First-principles data

Q: What does r2SCAN+U give for monoclinic LiMnO2 in P21/c, no. 14?
A: The mass per unit volume is 4.36 g/cm^3 and the formation energy ΔE_cp relative to the most competing phases is -37 meV/atom.
Experimentally, LiMnO2 (orthorhombic, Pmmn) has a density of 4.2 g/cm³.

Task: estimate the DFT-r2SCAN result for Lu6V36C35 in C2/m.
Answer: mass per unit volume 6.82 g/cm^3, formation energy ΔE_cp relative to the most competing phases 80 meV/atom, cohesion energy 6.55 eV/atom and density of states at the Fermi level 0.35 per eV per atom

Q: What does vdW-DF3-opt2 give for monoclinic Ga(OH)2F in C2, no. 5?
A: The mass per unit volume is 4.06 g/cm^3 and the formation energy ΔE_cp relative to the most competing phases is 35 meV/atom.

Task: estimate the r2SCAN+rVV10 result for tetragonal K2PbTi2O6 in I4/mmm, no. 139.
Answer: mass per unit volume 4.96 g/cm^3, formation energy ΔE_cp relative to the most competing phases 43 meV/atom and cohesion energy 5.51 eV/atom

Q: What does DFT-r2SCAN give for tetragonal Sr4MgTe5 in I4, no. 79?
A: The mass per unit volume is 4.70 g/cm^3, the formation energy ΔE_cp relative to the most competing phases is 57 meV/atom and the cohesion energy is 3.81 eV/atom.

Task: estimate the r2SCAN+rVV10 result for LiRu2Cu in P-3m1.
Answer: mass per unit volume 8.36 g/cm^3, formation energy ΔE_cp relative to the most competing phases 113 meV/atom, cohesion energy 4.67 eV/atom and density of states at the Fermi level 0.75 per eV per atom

Task: estimate the DFT-r2SCAN result for hexagonal Ti2BN in P63mc, no. 186.
Answer: mass per unit volume 4.91 g/cm^3, formation energy ΔE_cp relative to the most competing phases 68 meV/atom, cohesion energy 6.48 eV/atom and density of states at the Fermi level 0.48 per eV per atom

Task: estimate the DFT-r2SCAN result for monoclinic CsPd2Sb2 in C2/m, no. 12.
Answer: mass per unit volume 6.37 g/cm^3, formation energy ΔE_cp relative to the most competing phases -32 meV/atom, cohesion energy 3.36 eV/atom and density of states at the Fermi level 0.28 per eV per atom

Task: estimate the DFT-r2SCAN result for trigonal Ag7PtF4 in P3m1, no. 156 (spin-paired calculation).
Answer: mass per unit volume 9.67 g/cm^3, cohesion energy 3.17 eV/atom and density of states at the Fermi level 0.182 per eV per atom

Q: What does r2SCAN+rVV10 give for Cs2Sc2Te3S in P3m1?
A: The mass per unit volume is 4.89 g/cm^3, the formation energy ΔE_cp relative to the most competing phases is 43 meV/atom and the cohesion energy is 4.14 eV/atom.

Q: What does DFT-r2SCAN give for trigonal LiCo2Ni2 in P-3m1, no. 164?
A: The mass per unit volume is 7.38 g/cm^3, the formation energy ΔE_cp relative to the most competing phases is 70 meV/atom, the cohesion energy is 4.02 eV/atom and the density of states at the Fermi level is 0.82 per eV per atom.

Task: estimate the DFT-r2SCAN result for monoclinic HfZr2O6 in P21/c, no. 14.
Answer: mass per unit volume 7.20 g/cm^3, formation energy ΔE_cp relative to the most competing phases 0 meV/atom and cohesion energy 7.63 eV/atom

Task: estimate the r2SCAN+D4 result for rhombohedral SbSiTe3 in R-3, no. 148.
Answer: mass per unit volume 5.40 g/cm^3 and formation energy ΔE_cp relative to the most competing phases -24 meV/atom

Q: What does r2SCAN+rVV10 give for orthorhombic Zn2SnSiN4 in Pmn21, no. 31?
A: The mass per unit volume is 5.94 g/cm^3, the formation energy ΔE_cp relative to the most competing phases is 20 meV/atom and the cohesion energy is 4.40 eV/atom.

Q: What does DFT-r2SCAN give for trigonal Ge2S3 in P-31m, no. 162?
A: The mass per unit volume is 3.08 g/cm^3, the formation energy ΔE_cp relative to the most competing phases is 11 meV/atom and the cohesion energy is 3.67 eV/atom.

Task: estimate the DFT-r2SCAN result for cubic Cd2Ta2O7 in Fd-3m, no. 227.
Answer: mass per unit volume 8.27 g/cm^3, formation energy ΔE_cp relative to the most competing phases -24 meV/atom and cohesion energy 5.95 eV/atom

Q: What does r2SCAN+rVV10 give for trigonal Hg4Cd30Te in P3, no. 143?
A: The mass per unit volume is 9.04 g/cm^3, the formation energy ΔE_cp relative to the most competing phases is 27 meV/atom, the cohesion energy is 1.30 eV/atom and the density of states at the Fermi level is 0.23 per eV per atom.

Q: What does DFT-r2SCAN give for ilmenite NaBiO3 in R-3?
A: The mass per unit volume is 6.49 g/cm^3, the formation energy ΔE_cp relative to the most competing phases is -20 meV/atom and the cohesion energy is 3.65 eV/atom.
Measurements on it find a density of 6.5 g/cm³ (given as relative density).

Task: estimate the DFT-r2SCAN result for triclinic La5YO8(NO3)2 in P-1, no. 2.
Answer: mass per unit volume 4.88 g/cm^3, formation energy ΔE_cp relative to the most competing phases 27 meV/atom and cohesion energy 5.99 eV/atom

Task: estimate the DFT-r2SCAN result for Ni8Ir18Sn in Immm.
Answer: mass per unit volume 18.61 g/cm^3, formation energy ΔE_cp relative to the most competing phases 70 meV/atom, cohesion energy 6.21 eV/atom and density of states at the Fermi level 1.05 per eV per atom

Q: What does DFT-r2SCAN give for monoclinic Zn23Cr7HfGeN32 in Cm, no. 8?
A: The mass per unit volume is 5.82 g/cm^3, the formation energy ΔE_cp relative to the most competing phases is 30 meV/atom and the cohesion energy is 3.77 eV/atom.

Task: estimate the DFT-r2SCAN result for orthorhombic CuBS2 in Pna21, no. 33.
Answer: mass per unit volume 4.07 g/cm^3 and cohesion energy 4.44 eV/atom

Q: What does DFT-r2SCAN give for KNbO2 in R3m?
A: The mass per unit volume is 5.36 g/cm^3, the formation energy ΔE_cp relative to the most competing phases is 41 meV/atom and the cohesion energy is 5.55 eV/atom.

Task: estimate the DFT-r2SCAN result for orthorhombic LaBiAl2O6 in Cmc21, no. 36.
Answer: mass per unit volume 7.53 g/cm^3